First-principles data

Compound & Case & Method & Remark & Average electrostatic potential at the atoms of layer 2 relative to those of layer 1 (layers numbered from the bottom) [mV] & Average electrostatic potential at the atoms of layer 3 relative to those of layer 2 (layers numbered from the bottom) [mV] & Average electrostatic potential at the atoms of layer 4 relative to those of layer 3 (layers numbered from the bottom) [mV] \\
\hline
4L-MoS2 (AbA/CaC/AcA/CaC) & sites lettered from the bottom, anions in capitals & DFT (LDA) & not checked against measurements & 93.8 & -0.6 & -12.9 \\